First-principles data

As vacancy near the heterointerface of In0.5Ga0.5As grown pseudomorphically on InP(001), 6.6 angstroms inside the In0.5Ga0.5As from interface 1, at a site with 2 Ga and 2 In bonds by hybrid DFT (HSE06) (remark: one site in one model; one charge is only metastable; this method missed its lab check) => vertical charge transition level above the In0.5Ga0.5As VBM (charge +1 → 0) 1.21 eV, E(q = 0, geometry of q = +1) − E(q = 0, relaxed geometry) 0.42 eV, vertical charge transition level above the In0.5Ga0.5As VBM (charge 0 → +1) 0.37 eV, E(q = +1, geometry of q = 0) − E(q = +1, relaxed geometry) 0.41 eV, mass-weighted atomic displacement on charge capture or emission, ΔQ (+1/0) 6.0 amu^½ Å